First-principles data

amorphous InGaZnO_x (In/Ga/Zn molar ratio 5/1/6), O atom (bonded to 1 In and 3 Zn; 3.38 Å from the defect) at an O vacancy (charge +2; the missing O was bonded to 1 In, 1 Ga and 2 Zn; nearest metals Zn at 2.0 Å, Ga at 2.1 Å, In at 2.3 Å, Zn at 2.8 Å and Zn at 3.0 Å)
functional: r2SCAN meta-GGA
remark: not checked against measurements; a learned potential made the glass; without the cell's charged background, about 0.2 eV higher per unit of positive charge; with the core hole its sign may differ
initial-state O 1s core-level shift (CLS) from the mean O binding energy in the defect-free film: 0.22 eV
initial-state O 1s core-level binding energy shift relative to the same atom in the defect-free structure: 0.18 eV

amorphous InGaZnO_x (In/Ga/Zn molar ratio 1/3/2), O atom (bonded to 2 Ga and 2 Zn; 3.12 Å from the defect) at an O vacancy holding one H (charge +1; as H on metal; the missing O was bonded to 1 In and 3 Ga; nearest metals Ga at 1.6 Å, Ga at 2.3 Å, In at 2.4 Å, Ga at 2.5 Å and Ga at 3.1 Å)
functional: r2SCAN meta-GGA
remark: not checked against measurements; a learned potential made the glass; without the cell's charged background, about 0.2 eV higher per unit of positive charge; with the core hole its sign may differ
initial-state O 1s core-level shift (CLS) from the mean O binding energy in the defect-free film: 0.81 eV
initial-state O 1s core-level binding energy shift relative to the same atom in the defect-free structure: 0.04 eV

amorphous InGaZnO_x (In/Ga/Zn molar ratio 3/1/1), O atom (bonded to 1 In, 1 Ga and 2 Zn; 2.77 Å from the defect) at an O vacancy holding one H (charge -1; as H on metal; the missing O was bonded to 2 In and 1 Zn; nearest metals Ga at 1.1 Å, Zn at 1.8 Å, Zn at 2.0 Å, In at 3.3 Å and Zn at 3.4 Å)
functional: r2SCAN meta-GGA
remark: not checked against measurements; a learned potential made the glass; it may ionize in a larger cell; metals trap two of the electrons, and in HSE06 such forms are almost never as stable as charge +1; without the cell's charged background, about 0.2 eV higher per unit of positive charge; with the core hole its sign may differ
initial-state O 1s core-level shift (CLS) from the mean O binding energy in the defect-free film: 0.30 eV
initial-state O 1s core-level binding energy shift relative to the same atom in the defect-free structure: -0.17 eV

amorphous In-Ga-Zn oxide (In:Ga:Zn = 4:1:1), O atom (bonded to 2 In and 2 Zn; 2.59 Å from the defect) at interstitial H (charge -1; as H on metal; nearest metals In at 1.8 Å, Zn at 2.1 Å, In at 2.6 Å, Zn at 2.8 Å and In at 3.0 Å)
functional: r2SCAN meta-GGA
remark: not checked against measurements; a learned potential made the glass; usually not the lowest form at this charge; without the cell's charged background, about 0.2 eV higher per unit of positive charge; with the core hole its sign may differ
initial-state O 1s core-level shift (CLS) from the mean O binding energy in the defect-free film: 0.12 eV
initial-state O 1s core-level binding energy shift relative to the same atom in the defect-free structure: -0.01 eV

InGaZnO4 (amorphous), O atom (bonded to 2 In and 2 Ga; 3.23 Å from the defect) at an O vacancy (charge +2; the missing O was bonded to 2 In, 1 Ga and 1 Zn; nearest metals Ga at 2.2 Å, Zn at 2.4 Å, In at 2.4 Å, In at 3.0 Å and Zn at 3.4 Å)
functional: r2SCAN meta-GGA
remark: not checked against measurements; a learned potential made the glass; without the cell's charged background, about 0.2 eV higher per unit of positive charge; with the core hole its sign may differ
initial-state O 1s core-level shift (CLS) from the mean O binding energy in the defect-free film: 0.62 eV
initial-state O 1s core-level binding energy shift relative to the same atom in the defect-free structure: 0.08 eV

amorphous InGaZnO_x (In/Ga/Zn molar ratio 4/2/3), O atom (bonded to 1 In and 3 Zn; 3.94 Å from the defect) at an O vacancy (charge +2; the missing O was bonded to 1 In, 1 Ga and 1 Zn; nearest metals Zn at 2.1 Å, Ga at 2.4 Å, In at 2.5 Å, In at 3.0 Å and Zn at 3.0 Å)
functional: r2SCAN meta-GGA
remark: not checked against measurements; a learned potential made the glass; without the cell's charged background, about 0.2 eV higher per unit of positive charge; with the core hole its sign may differ
initial-state O 1s core-level shift (CLS) from the mean O binding energy in the defect-free film: -0.40 eV
initial-state O 1s core-level binding energy shift relative to the same atom in the defect-free structure: -0.38 eV

amorphous In-Zn oxide (In:Zn = 1:5), O atom (bonded to 4 Zn; 3.41 Å from the defect) at interstitial H (charge -1; as H on metal; nearest metals Zn at 1.6 Å, Zn at 1.9 Å, Zn at 2.4 Å, Zn at 2.4 Å and Zn at 2.9 Å)
functional: r2SCAN meta-GGA
remark: not checked against measurements; a learned potential made the glass; usually not the lowest form at this charge; without the cell's charged background, about 0.2 eV higher per unit of positive charge; with the core hole its sign may differ
initial-state O 1s core-level shift (CLS) from the mean O binding energy in the defect-free film: 0.14 eV
initial-state O 1s core-level binding energy shift relative to the same atom in the defect-free structure: -0.03 eV

amorphous In-Ga oxide (In:Ga = 1:5), O atom (of a hydroxyl; neighbours Ga at 2.00 Å (which has 4 O), In at 2.05 Å (6 O); H at 0.979 Å; 0.98 Å from the defect) at interstitial H (charge -1; as a hydroxyl; nearest metals Ga at 2.5 Å, In at 2.6 Å, Ga at 2.7 Å, Ga at 3.0 Å and Ga at 3.1 Å)
functional: r2SCAN meta-GGA
remark: not checked against measurements; a learned potential made the glass; metals trap two of the electrons, and in HSE06 such forms are almost never as stable as charge +1; without the cell's charged background, about 0.2 eV higher per unit of positive charge; with the core hole its sign may differ
initial-state O 1s core-level shift (CLS) from the mean O binding energy in the defect-free film: -0.21 eV
initial-state O 1s core-level binding energy shift relative to the same atom in the defect-free structure: -0.81 eV

amorphous InGaZnO_x (In/Ga/Zn molar ratio 1/3/6), O atom (bonded to 1 In and 3 Zn; 2.87 Å from the defect) at an O vacancy (charge 0; the missing O was bonded to 1 In and 2 Zn; nearest metals Zn at 1.6 Å, Zn at 1.7 Å, In at 1.9 Å, Zn at 3.0 Å and Zn at 3.0 Å)
functional: r2SCAN meta-GGA
remark: not checked against measurements; a learned potential made the glass; with the core hole its sign may differ
initial-state O 1s core-level shift (CLS) from the mean O binding energy in the defect-free film: 0.36 eV
initial-state O 1s core-level binding energy shift relative to the same atom in the defect-free structure: 0.06 eV

amorphous InGaZnO_x (In/Ga/Zn molar ratio 2/1/1), O atom (bonded to 3 In and 1 Zn; 2.75 Å from the defect) at interstitial H (charge -1; as H on metal; nearest metals Zn at 1.6 Å, Ga at 1.8 Å, In at 3.0 Å, In at 3.2 Å and Zn at 3.3 Å)
functional: r2SCAN meta-GGA
remark: not checked against measurements; a learned potential made the glass; usually not the lowest form at this charge; without the cell's charged background, about 0.2 eV higher per unit of positive charge; with the core hole its sign may differ
initial-state O 1s core-level shift (CLS) from the mean O binding energy in the defect-free film: -0.36 eV
initial-state O 1s core-level binding energy shift relative to the same atom in the defect-free structure: -0.14 eV

amorphous ternary oxide containing indium and zinc in a mole ratio of 1 to 3, O atom (neighbours Zn at 1.87 Å (which has 3 O), Zn at 2.06 Å (5 O), In at 2.09 Å (5 O), Zn at 2.13 Å (5 O); 2.45 Å from the defect) at an O vacancy (charge +2; the missing O was bonded to 1 In and 3 Zn; nearest metals Zn at 2.0 Å, Zn at 2.3 Å, In at 2.6 Å, Zn at 2.7 Å and Zn at 3.3 Å)
functional: r2SCAN meta-GGA
remark: not checked against measurements; a learned potential made the glass; without the cell's charged background, about 0.2 eV higher per unit of positive charge; with the core hole its sign may differ
initial-state O 1s core-level shift (CLS) from the mean O binding energy in the defect-free film: 0.18 eV
initial-state O 1s core-level binding energy shift relative to the same atom in the defect-free structure: 0.71 eV

amorphous ternary oxide containing indium and zinc in a mole ratio of 1 to 2, O atom (bonded to 3 In and 1 Zn; 2.69 Å from the defect) at an O vacancy holding one H (charge -1; as H on metal; the missing O was bonded to 1 In and 2 Zn; nearest metals Zn at 1.8 Å, Zn at 2.0 Å, In at 2.2 Å, In at 3.2 Å and Zn at 3.3 Å)
functional: r2SCAN meta-GGA
remark: not checked against measurements; a learned potential made the glass; it may ionize in a larger cell; metals trap two of the electrons, and in HSE06 such forms are almost never as stable as charge +1; without the cell's charged background, about 0.2 eV higher per unit of positive charge; with the core hole its sign may differ
initial-state O 1s core-level shift (CLS) from the mean O binding energy in the defect-free film: 0.32 eV
initial-state O 1s core-level binding energy shift relative to the same atom in the defect-free structure: 0.20 eV

amorphous InGaZnO_x (In/Ga/Zn molar ratio 1/2/1), O atom (bonded to 1 In and 2 Ga; 2.56 Å from the defect) at an O vacancy (charge +2; the missing O was bonded to 3 Ga; nearest metals Ga at 2.5 Å, Ga at 2.6 Å, Ga at 2.8 Å, Zn at 3.5 Å and Ga at 3.6 Å)
functional: r2SCAN meta-GGA
remark: not checked against measurements; a learned potential made the glass; includes a lasting rearrangement of the glass; without the cell's charged background, about 0.2 eV higher per unit of positive charge; with the core hole its sign may differ
initial-state O 1s core-level shift (CLS) from the mean O binding energy in the defect-free film: 0.16 eV
initial-state O 1s core-level binding energy shift relative to the same atom in the defect-free structure: -0.07 eV

amorphous ternary oxide containing indium and zinc in a mole ratio of 1 to 1, O atom (bonded to 3 In and 1 Zn; 3.27 Å from the defect) at interstitial H (charge -1; as a hydroxyl; nearest metals In at 2.6 Å, Zn at 2.6 Å, In at 2.6 Å, Zn at 2.7 Å and In at 2.9 Å)
functional: r2SCAN meta-GGA
remark: not checked against measurements; a learned potential made the glass; it may ionize in a larger cell; metals trap two of the electrons, and in HSE06 such forms are almost never as stable as charge +1; without the cell's charged background, about 0.2 eV higher per unit of positive charge; with the core hole its sign may differ
initial-state O 1s core-level shift (CLS) from the mean O binding energy in the defect-free film: 0.24 eV
initial-state O 1s core-level binding energy shift relative to the same atom in the defect-free structure: 0.11 eV

amorphous ternary oxide containing indium and gallium in a mole ratio of 3 to 1, O atom (bonded to 4 In; 3.43 Å from the defect) at an O vacancy (charge +2; the missing O was bonded to 2 In and 1 Ga; nearest metals In at 2.5 Å, In at 2.6 Å, Ga at 2.9 Å, Ga at 3.1 Å and In at 3.5 Å)
functional: r2SCAN meta-GGA
remark: not checked against measurements; a learned potential made the glass; without the cell's charged background, about 0.2 eV higher per unit of positive charge; with the core hole its sign may differ
initial-state O 1s core-level shift (CLS) from the mean O binding energy in the defect-free film: 0.30 eV
initial-state O 1s core-level binding energy shift relative to the same atom in the defect-free structure: 0.06 eV

amorphous InGaZnO_x (In/Ga/Zn molar ratio 2/1/2), O atom (bonded to 3 In and 1 Zn; to 3 In without the defect; 2.36 Å from the defect) at an O vacancy (charge +2; the missing O was bonded to 2 In, 1 Ga and 1 Zn; nearest metals Zn at 1.9 Å, Ga at 2.0 Å, In at 2.4 Å, In at 2.6 Å and Ga at 3.3 Å)
functional: r2SCAN meta-GGA
remark: not checked against measurements; a learned potential made the glass; without the cell's charged background, about 0.2 eV higher per unit of positive charge; with the core hole its sign may differ
initial-state O 1s core-level shift (CLS) from the mean O binding energy in the defect-free film: 0.35 eV
initial-state O 1s core-level binding energy shift relative to the same atom in the defect-free structure: 0.71 eV

amorphous In2O3, O atom (bonded to 3 In; 3.51 Å from the defect) at an O vacancy holding one H (charge -1; as H on metal; the missing O was bonded to 3 In; nearest metals In at 2.1 Å, In at 2.4 Å, In at 2.5 Å, In at 3.2 Å and In at 3.6 Å)
functional: r2SCAN meta-GGA
remark: not checked against measurements; a learned potential made the glass; it may ionize in a larger cell; metals trap two of the electrons, and in HSE06 such forms are almost never as stable as charge +1; includes a lasting rearrangement of the glass; without the cell's charged background, about 0.2 eV higher per unit of positive charge; with the core hole its sign may differ
initial-state O 1s core-level shift (CLS) from the mean O binding energy in the defect-free film: -0.10 eV
initial-state O 1s core-level binding energy shift relative to the same atom in the defect-free structure: -0.02 eV

amorphous In-Ga-Zn oxide (In:Ga:Zn = 5:1:3), O atom (bonded to 1 In, 1 Ga and 1 Zn; 2.44 Å from the defect) at interstitial H (charge +1; as a hydroxyl; nearest metals Zn at 2.3 Å, In at 2.6 Å, In at 2.7 Å, In at 2.7 Å and Zn at 3.0 Å)
functional: r2SCAN meta-GGA
remark: not checked against measurements; a learned potential made the glass; without the cell's charged background, about 0.2 eV higher per unit of positive charge; with the core hole its sign may differ
initial-state O 1s core-level shift (CLS) from the mean O binding energy in the defect-free film: 0.42 eV
initial-state O 1s core-level binding energy shift relative to the same atom in the defect-free structure: 0.29 eV

amorphous In-Ga-Zn oxide (In:Ga:Zn = 1:4:1), O atom (bonded to 3 Ga; 2.85 Å from the defect) at an O vacancy (charge +2; the missing O was bonded to 3 Ga; nearest metals Ga at 2.0 Å, Ga at 2.1 Å, Ga at 2.2 Å, Ga at 2.9 Å and Ga at 3.5 Å)
functional: r2SCAN meta-GGA
remark: not checked against measurements; a learned potential made the glass; includes a lasting rearrangement of the glass; without the cell's charged background, about 0.2 eV higher per unit of positive charge; with the core hole its sign may differ
initial-state O 1s core-level shift (CLS) from the mean O binding energy in the defect-free film: 0.40 eV
initial-state O 1s core-level binding energy shift relative to the same atom in the defect-free structure: 0.34 eV

amorphous InGaZnO_x (In/Ga/Zn molar ratio 2/2/1), O atom (bonded to 3 In and 1 Zn; 3.22 Å from the defect) at interstitial H (charge -1; as a hydroxyl; nearest metals Ga at 2.7 Å, In at 2.7 Å, In at 2.8 Å, In at 2.9 Å and In at 3.1 Å)
functional: r2SCAN meta-GGA
remark: not checked against measurements; a learned potential made the glass; metals trap two of the electrons, and in HSE06 such forms are almost never as stable as charge +1; without the cell's charged background, about 0.2 eV higher per unit of positive charge; with the core hole its sign may differ
initial-state O 1s core-level shift (CLS) from the mean O binding energy in the defect-free film: -0.17 eV
initial-state O 1s core-level binding energy shift relative to the same atom in the defect-free structure: 0.25 eV

amorphous InGaZnO_x (In/Ga/Zn molar ratio 1/1/4), O atom (bonded to 1 Ga and 3 Zn; 3.95 Å from the defect) at interstitial H (charge -1; as a hydroxyl; nearest metals In at 2.5 Å, Zn at 2.7 Å, Zn at 2.7 Å, Zn at 2.7 Å and Zn at 2.7 Å)
functional: r2SCAN meta-GGA
remark: not checked against measurements; a learned potential made the glass; metals trap two of the electrons, and in HSE06 such forms are almost never as stable as charge +1; includes a lasting rearrangement of the glass; without the cell's charged background, about 0.2 eV higher per unit of positive charge; with the core hole its sign may differ
initial-state O 1s core-level shift (CLS) from the mean O binding energy in the defect-free film: -0.25 eV
initial-state O 1s core-level binding energy shift relative to the same atom in the defect-free structure: -0.24 eV

amorphous ternary oxide containing gallium and zinc in a mole ratio of 2 to 1, O atom (bonded to 1 Ga and 2 Zn; 2.70 Å from the defect) at interstitial H (charge -1; as H on metal; nearest metals Zn at 1.6 Å, Zn at 1.7 Å, Zn at 2.4 Å, Zn at 2.8 Å and Ga at 3.5 Å)
functional: r2SCAN meta-GGA
remark: not checked against measurements; a learned potential made the glass; usually not the lowest form at this charge; includes a lasting rearrangement of the glass; without the cell's charged background, about 0.2 eV higher per unit of positive charge; with the core hole its sign may differ
initial-state O 1s core-level shift (CLS) from the mean O binding energy in the defect-free film: -0.44 eV
initial-state O 1s core-level binding energy shift relative to the same atom in the defect-free structure: -0.01 eV

amorphous In-Ga-Zn oxide (In:Ga:Zn = 1:1:2), O atom (bonded to 1 Ga and 2 Zn; 2.75 Å from the defect) at an O vacancy (charge +2; the missing O was bonded to 1 In and 3 Zn; nearest metals In at 2.1 Å, Zn at 2.3 Å, Zn at 2.5 Å, Zn at 2.8 Å and Ga at 3.4 Å)
functional: r2SCAN meta-GGA
remark: not checked against measurements; a learned potential made the glass; without the cell's charged background, about 0.2 eV higher per unit of positive charge; with the core hole its sign may differ
initial-state O 1s core-level shift (CLS) from the mean O binding energy in the defect-free film: 0.13 eV
initial-state O 1s core-level binding energy shift relative to the same atom in the defect-free structure: 0.48 eV

amorphous InGaZnO_x (In/Ga/Zn molar ratio 2/3/1), O atom (bonded to 2 In and 2 Zn; 3.78 Å from the defect) at an O vacancy (charge 0; the missing O was bonded to 2 In, 1 Ga and 1 Zn; nearest metals Ga at 1.6 Å, In at 1.7 Å, Zn at 2.1 Å, In at 2.5 Å and In at 3.5 Å)
functional: r2SCAN meta-GGA
remark: not checked against measurements; a learned potential made the glass; with the core hole its sign may differ
initial-state O 1s core-level shift (CLS) from the mean O binding energy in the defect-free film: 0.37 eV
initial-state O 1s core-level binding energy shift relative to the same atom in the defect-free structure: 0.04 eV